Simulation summary

Crystal & Symmetry & System & Functional & Remark & ΔEf [eV] \\
\hline
HfPtNiZn & I-4m2 & neutral Hf-on-Pt antisite, 32-atom cell, from the pure elements & rVV10 & doubtful: it includes the strain energy of another functional's geometry & 3.13 \\
Hf4SnC2Bi & P-6m2 & neutral Bi-on-Hf antisite (site 1 of 2), 32-atom cell, from the pure elements & MS-B86bl & doubtful: it includes the strain energy of another functional's geometry & 4.85 \\
ScPt2Zn3 & P6/mmm & neutral Sc vacancy, 36-atom cell, from the pure elements & MACE-MPA-0 (machine-learned potential) & - & 3.79 \\
Y2FeC2 & C2/m & neutral C vacancy (next to 2 Fe), 30-atom cell, from the pure elements & PET-OMat-S (machine-learned potential) & - & 1.44 \\
GaAl₆P₆As & R3m, no. 160 & neutral V_Al defect (site 3 of 6), 42-atom cell, from the pure elements & LDA & doubtful: it includes the strain energy of another functional's geometry & 5.26 \\
Ga₄NAs₃ & Amm2, no. 38 & neutral Liᵢ defect, 32-atom cell, from the pure elements & LDA & doubtful: it includes the strain energy of another functional's geometry & -1.26 \\
K2NbRuO6 & Fm-3m & neutral K vacancy, 30-atom cell, from the pure elements & r2SCAN & - & 3.97 \\
Ca₃Ga₂Ge₂ & Immm, no. 71 & neutral Gaᵢ defect, 35-atom cell, from the pure elements & LDA & doubtful: it includes the strain energy of another functional's geometry & 1.11 \\
4H-germanium carbide & - & neutral Cuᵢ defect, 32-atom cell, Ge-rich & r2SCAN & - & 6.12 \\
KAsS₃ & P2₁, no. 4 & neutral V_As defect, 30-atom cell, from the pure elements & PBEsol & - & 1.72 \\
Ba₈Rh₃Ag & R3̄m, no. 166 & neutral V_Ba defect (next to 1 Ag and 2 Rh), 24-atom cell, from the pure elements & optB88-vdW & doubtful: it includes the strain energy of another functional's geometry & 1.59 \\
Ta3Nb4Fe & P4/mmm & neutral Fe vacancy, 32-atom cell, from the pure elements & PBEsol & - & 2.08 \\
FeNiAs & P31m, no. 157 & neutral V_Fe defect, 27-atom cell, from the pure elements & r2SCAN & not the ground state & -0.61 \\
WSTe & - & neutral W-on-Te antisite in a sheet, 48-atom cell, from the pure elements & PET-OMat-S (machine-learned potential) & - & 4.06 \\
ScRuPtSn & I-4m2 & neutral Sc-on-Sn antisite, 32-atom cell, from the pure elements & MS1 & doubtful: it includes the strain energy of another functional's geometry & -0.58 \\
LaZrCo₁₀ & Pmmm, no. 47 & neutral V_Co defect (site 3 of 5), 24-atom cell, from the pure elements & MACE-MPA-0 (machine-learned potential) & - & 1.04 \\
ZrW2MoS8 & Cm & neutral W vacancy, 24-atom cell, from the pure elements & rVV10 & doubtful: it relaxed to a cell whose proportions differ from the given one's by over 8% & 5.11 \\
Fe₄Co₃NiB₄ & Amm2, no. 38 & neutral V_Fe defect (site 2 of 3), 36-atom cell, from the pure elements & BEEF-vdW & doubtful: it includes the strain energy of another functional's geometry & 2.04 \\
In2TeS4 & I4/m & neutral Te vacancy, 28-atom cell, from the pure elements & vdW-DF2 & doubtful: it includes the strain energy of another functional's geometry & 1.45 \\
Zr2ZnGa3 & R-3m & neutral Zr vacancy, 24-atom cell, from the pure elements & BEEF-vdW & doubtful: it includes the strain energy of another functional's geometry & 2.17 \\
Sn₅TeSe₅ & P1̄, no. 2 & neutral V_Sn defect (site 1 of 3), 33-atom cell, from the pure elements & r2SCAN & - & 0.34 \\
ordered In₀.₈Ga₀.₂As & Cm, no. 8 & neutral V_As defect (site 5 of 5), 30-atom cell, from the pure elements & optB88-vdW & - & 2.03 \\
Ba₂MgAg₇ & P4̄m2, no. 115 & neutral Mg_Ag defect (site 5 of 5), 30-atom cell, from the pure elements & HSE06 & doubtful: it includes the strain energy of another functional's geometry & 0.33 \\
Y3PdZn2 & P4/mmm & neutral N interstitial, 24-atom cell, from the pure elements & r2SCAN & - & -1.98 \\
ZrCoC & P6̄2m, no. 189 & neutral V_Co defect, 27-atom cell, from the pure elements & PET-OMat-S (machine-learned potential) & - & 0.26 \\
ordered In₀.₈₇₅Ga₀.₁₂₅P₀.₁₂₅As₀.₈₇₅ & P1, no. 1 & neutral V_In defect (site 3 of 7), 32-atom cell, from the pure elements & SevenNet-0 (machine-learned potential) & - & 1.83 \\
PdTeSe & P21/m & neutral Se vacancy, 48-atom cell, from the pure elements & HSE06 & doubtful: it includes the strain energy of another functional's geometry & 0.53 \\
Zr3Ir2RhAl3 & P31m & neutral Ir vacancy, 27-atom cell, from the pure elements & PET-OMAD-S (machine-learned potential) & - & 2.69 \\
Ti₃Ta₄SiC₄ & P3m1, no. 156 & neutral Si_C defect (site 2 of 4), 48-atom cell, from the pure elements & PBEsol & - & 3.88 \\
Ag₂CrGaF₈ & Cmmm, no. 65 & neutral V_F defect (next to 1 Cr), 24-atom cell, from the pure elements & r2SCAN+rVV10 & - & 4.69 \\
ordered Ta₁.₅Nb₀.₅O₅ & P1, no. 1 & neutral V_Ta defect (site 1 of 3), 28-atom cell, from the pure elements & SevenNet-l3i5+D3(BJ) (machine-learned potential) & - & 13.45 \\
Al4PAsSb2 & R3m & neutral Sb vacancy (site 1 of 2), 32-atom cell, from the pure elements & TPSS & doubtful: it includes the strain energy of another functional's geometry & 2.93 \\